Task: estimate the r2SCAN+rVV10 result for TlAcSe$_2$ (R$\bar{3}$m).
Answer: electron mass (in the ab plane) 0.68 m_e and electron mass (along c) 1.5 m_e

Q: What does DFT (r2SCAN) give for HfZrMoPt (P4mm)?
A: The colour CIELAB (L*) is 79, the colour CIELAB (a*) is -1, the colour CIELAB (b*) is 0.00 and the colour CIELAB (C*) is 1.

Task: estimate the DFT (r2SCAN) result for VCrAl (C2/m).
Answer: electrons per atom (filled shells, V 3d) 3.9, band centre from the valence band top (filled shells, V 3d) -1.49 eV, electrons per atom (filled shells, Cr 3d) 5.1, band centre from the valence band top (filled shells, Cr 3d) -1.95 eV, electrons per atom (filled shells, Al 3p) 2.4 and band centre from the valence band top (filled shells, Al 3p) -3.36 eV

Q: What does r2SCAN+SOC give for C$_2$H$_{12}$ClNNa$_2$O$_8$P$_2$ (P2$_1$/m)?
A: The valence spin splitting is 0.00 meV, the valence spin splitting coefficient α is 0.00 eV Å, the conduction spin splitting is 0.00 meV and the conduction spin splitting coefficient α is 0.00 eV Å.

Task: estimate the DFT (r2SCAN) result for Cr3Si-type Nb$_3$Rh.
Answer: mean Bader basin volume (Nb) 15.6 Å³ and mean Bader basin volume (Rh) 21.4 Å³

Q: What does DFT (r2SCAN) give for ScMg$_2$Al (Pmmm)?
A: The states at the Fermi level is 0.43 per eV per atom.

Q: What does r2SCAN+U give for Na$_3$CeY$_2$O$_6$ (C2/m)?
A: The magnetic moment is 0.08 μB per atom.

Q: What does r2SCAN+rVV10 shifted to the HSE06 gap give for K4La3PrS8 (R-3m)?
A: The refractive index at long wavelengths is 2.15, the electronic permittivity is 4.61, the refractive index at 589 nm is 2.25, the birefringence at long wavelengths is 0.118, the birefringence at 589 nm is 0.146 and the Abbe number is 14.

Q: What does DFT (r2SCAN) give for Y$_4$NiPd (C2/c)?
A: The width of hyperbolic range is 0.00 eV and the mean interband ε2 from 800 to 2500 nm is 37.

Q: What does DFT (r2SCAN) give for rhombohedral HoOF?
A: The nearest neighbours (Ho–O) is 2.24 Å and the nearest neighbours (Ho–F) is 2.40 Å.

Q: What does DFT (r2SCAN) give for KHfF$_5$ (Immm)?
A: The energy above hull is 75 meV/atom, the cohesive energy is 5.45 eV/atom, the density is 3.70 g/cm³ and the formation energy with spin-orbit coupling is -3.786 eV/atom.

Q: What does DFT (r2SCAN) give for HfAgAuZn (F$\bar{4}$3m)?
A: The mean Bader basin volume (Hf) is 13.6 Å³, the mean Bader basin volume (Ag) is 18.9 Å³, the mean Bader basin volume (Au) is 23.1 Å³ and the mean Bader basin volume (Zn) is 13.7 Å³.

Q: What does r2SCAN+U+rVV10 give for CaMn$_3$Br$_8$ (R$\bar{3}$m)?
A: The electrons per atom (filled shells, Mn 3d) is 5.2, the band centre from the valence band top (filled shells, Mn 3d) is -3.18 eV, the electrons per atom (filled shells, Br 4p) is 5.6 and the band centre from the valence band top (filled shells, Br 4p) is -1.98 eV.

Q: What does r2SCAN+rVV10 give for Sr$_2$SnBi$_4$ (P$\bar{4}$m2)?
A: The colour CIELAB (L*) is 70, the colour CIELAB (a*) is 7, the colour CIELAB (b*) is -12 and the colour CIELAB (C*) is 14.

Q: What does DFT (r2SCAN) give for UHfN2 (R-3m)?
A: The nearest neighbours (Hf–N) is 2.24 Å and the nearest neighbours (U–N) is 2.49 Å.

Q: What does r2SCAN+rVV10 give for Cs$_2$KInSb$_2$ (Ibam)?
A: The hole mass (along a) is 0.55 m_e, the hole mass (along c) is 2.7 m_e and the hole mass (along b) is 3.7 m_e.

Task: estimate the DFT (r2SCAN) result for Ca$_3$Au$_6$Zn$_5$ (Pmmn).
Answer: states at Fermi level with spin-orbit coupling 0.39 per eV per atom

Q: What does DFT (r2SCAN) give for Tl2PaTaO8 (Cmmm)?
A: The mean Bader charge (Tl) is 1.72 e, the mean Bader charge (Pa) is 2.99 e, the mean Bader charge (Ta) is 3.02 e and the mean Bader charge (O) is -1.18 e.

Task: estimate the DFT (r2SCAN) result for ScIr$_2$SiB (I4mm).
Answer: permittivity at 633 nm (ε1) 6.4 and permittivity at 633 nm (ε2) 12

Task: estimate the DFT (r2SCAN) result for HfMnNiAl5 (I4mm).
Answer: field gradient Vzz (Hf) -1.67 ×10²¹ V/m², field gradient's asymmetry (Hf) 0.00, quadrupole coupling size (Hf) 136 MHz, highest NQR line (Hf) 29.2 MHz, field gradient Vzz (Mn) -1.44 ×10²¹ V/m² and field gradient's asymmetry (Mn) 0.00

Task: estimate the DFT (r2SCAN) result for VMn$_4$Ga (C2/m).
Answer: elastic constant (C46) -0.7 GPa

Task: estimate the r2SCAN+U+rVV10 shifted to the HSE06 gap result for TlCo$_2$CrCl$_8$ (R$\bar{3}$).
Answer: refractive index at 589 nm (across c) 2.05 and refractive index at 589 nm (along c) 2.06

Task: estimate the DFT (r2SCAN) result for YMnC$_2$ (Amm2).
Answer: reflectance (450 nm) 39 %, reflectance (550 nm) 43 %, reflectance (633 nm) 42 % and reflectance (650 nm) 42 %

Task: estimate the DFT (r2SCAN) result for Co2FeGe (P4/mmm).
Answer: volume 11.7 Å³ per atom

Task: estimate the r2SCAN shifted to the HSE06 gap result for Cd3TeO6 (P21/c).
Answer: refractive index at long wavelengths 2.03, electronic permittivity 4.13, refractive index at 589 nm 2.09, birefringence at long wavelengths 0.021, birefringence at 589 nm 0.018 and onset of direct absorption at 1 per μm 3.26 eV

Q: What does r2SCAN+rVV10 give for C$_{26}$H$_{18}$Br$_4$CuN$_4$O$_2$ (P$\bar{1}$)?
A: The quadrupole coupling size (O) is 8.91 MHz and the highest NQR line (O) is 2.62 MHz.

Task: estimate the r2SCAN+U result for Cr$_2$ZrSbO$_8$ (Cmmm).
Answer: elastic constant (C44) 127 GPa, elastic constant (C55) 80.9 GPa and elastic constant (C66) 44.3 GPa

Q: What does DFT (r2SCAN) give for Zr$_5$Mn$_7$ (P$\bar{1}$)?
A: The states at the Fermi level is 0.87 per eV per atom.

Q: What does DFT (r2SCAN) give for ScPaV$_2$O$_8$ (I$\bar{4}$)?
A: The Curie temperature is 56 K, the mean field temperature is 70 K, the Curie Weiss temperature is 70 K, the magnon bandwidth is 53 meV, the spin wave stiffness is 137 meV Å² and the exchange stiffness is 0.81 pJ/m.

Task: estimate the DFT (r2SCAN) result for La$_6$Co$_2$Al (Immm).
Answer: absorption of a small sphere in water (400 to 700 nm) 14 μm²/μm³ and absorption of a small sphere in water (700 to 1350 nm) 4.3 μm²/μm³

Q: What does DFT (r2SCAN) give for Ca8Ga2Ge (C2/m)?
A: The log moment slope with log volume is 0.76 and the hydrostatic bulk modulus is 26.3 GPa.

Q: What does DFT (r2SCAN) give for Mg$_2$ZrZn$_9$ (R$\bar{3}$m)?
A: The interband ε2 (0.5 eV) is 109, the interband ε2 (0.75 eV) is 43, the interband ε2 (1 eV) is 30, the interband ε2 (1.25 eV) is 36, the interband ε2 (1.5 eV) is 39 and the interband ε2 (2 eV) is 28.